Calculated properties

Calculations on Pd₃Sb (space group I4/mmm, tetragonal) with r²SCAN yield a ρ_calc of 11.28 g/cm³, an E_coh per atom of 4.08 eV/atom and a N(EF) of 0.655 per eV per atom.

Calculations on Hf₂SnO₆ (space group P2₁/c, monoclinic) with r2SCAN+rVV10 yield a volume per atom of 12 Å³/atom.

With r2SCAN+rVV10, we obtain for BiGeRuO₇ (space group Cc, monoclinic) an E_f of -1.2 eV/atom.

Calculations on BaGeO₂(SO₄) (space group P2₁, monoclinic) with r²SCAN yield a volume per atom of 15 Å³/atom.

Calculations on a (210)-oriented surface of WIr (space group Pnma, orthorhombic) with r²SCAN yield a surface energy per unit area of 3.1 J/m2.

With r²SCAN, we obtain for Ta2Au2Ge (space group P4/m) an E_f of -0.2 eV/atom.

Calculations on IrGe (space group Pnma, orthorhombic) with r²SCAN yield an elastic shear modulus of 70 GPa and a Young's modulus of 186 GPa.

With a study of an altermagnet's splitting in HSE06 (with r2SCAN+U's k-mesh correction), we obtain for Mn₂O(PO₄) (space group C2/c, monoclinic) (remark: from a coarse k-mesh) a mean AM spin splitting at the HSE06 level of 0.068 eV.

With r2SCAN+U, we obtain for Ti₂RuO₆ (space group Cmmm, orthorhombic) an elastic shear modulus of 107 GPa and a Young's modulus of 279 GPa.

With r²SCAN, we obtain for CrAgIn₈ (space group Pm-3m, cubic) an E_f of 0.1 eV/atom.

With r²SCAN, we obtain for Ti₄Cr₂Sn₂Ge₃ (space group Ibam, orthorhombic) a volume per atom of 17 Å³/atom.

With r2SCAN+rVV10, we obtain for MnRh3Sb4 (space group P21/c) a total magnetic moment per atom of 0.0 μ_B/atom.

With r²SCAN, we obtain for In3Ti2N5 (space group P-3) a volume per atom of 13 Å³/atom.

With r²SCAN, we obtain for TiW5 (space group P4/mmm) (no spin) a ρ_calc of 16.88 g/cm³, an E_coh per atom of 7.46 eV/atom and a N(EF) of 0.426 per eV per atom.

With r2SCAN+rVV10, we obtain for NiSi₂S₅ (space group C2/m, monoclinic) a ρ_calc of 2.67 g/cm³, an energy above the convex hull of competing phases of 161 meV atom⁻¹ and an E_coh per atom of 4.28 eV/atom.

Calculations on TiTaCo6 (space group Fm-3m) (double counting: fixed, bands: r2scan, kelvin: 600) with r2SCAN+DMFT at 600 K with a fixed double counting, paramagnetic yield a DMFT bandgap Eg in the PM phase of 0.0 eV, a m*/m_DFT from DMFT of 1.38, a DMFT electronic specific heat coefficient per formula unit of 18.1 mJ/(mol K²), a largest long-lived local moment along one axis in paramagnetic DMFT of 0.15 Bohr magnetons and a largest instantaneous local magnetic moment along one axis from DMFT of 1.58 Bohr magnetons.

With r2SCAN+rVV10, we obtain for Y₂PtP₂S (space group P4/nmm, tetragonal) a ρ_calc of 6.55 g/cm³, an energy above the convex hull of competing phases of 247 meV atom⁻¹, an E_coh per atom of 5.65 eV/atom and a N(EF) of 0.27 per eV per atom.

Calculations on Rh2Se3 (space group R-3c) with r2SCAN+rVV10 yield a total magnetic moment per atom of 0.0 μ_B/atom.

With r2SCAN+U, we obtain for Mg₂Cd₅FeSn₄O₁₆ (space group P1, triclinic) a volume per atom of 13 Å³/atom.

With r²SCAN, we obtain for Hf2FeAl3 (space group P4332) an E(lowest non-FM order) − E(FM) of -131 meV per magnetic atom.

With HSE06, we obtain for BaFe₄O₇ (space group Pmmn, orthorhombic) a calculated bandgap energy of 3.4 eV.

With spin-polarised G0W0 from HSE06, we obtain for Rb₂Fe₂O₃ (space group Cm, monoclinic) (start: HSE06) a HSE06+G0W0 offset of the lowest empty d level above the conduction band minimum of 1.14 eV.

Calculations on CsAgI₂ (space group Cmcm, orthorhombic) with HSE06 yield a calculated direct band gap of 3.57 eV.

With r2SCAN+U, we obtain for Mo4TcO14 (space group R-3m) an energy lowering from the trial's own spin structure to the most stable one found, whether collinear or non-collinear of 10.8 meV per magnetic atom, a noncollinear stabilization energy with the crystal structure held fixed of 0.0 meV per magnetic atom, an angle between the nearest non-collinear spins of 120 degrees, an E(lowest collinear) − E(noncollinear) of 10.8 meV per magnetic atom, a stabilisation energy of non-coplanar magnetic order with respect to the lowest-energy planar or collinear order of 0.0 meV per magnetic atom and an energy of the FM state above the lowest magnetic order (collinear or noncollinear) of 141 meV per magnetic atom.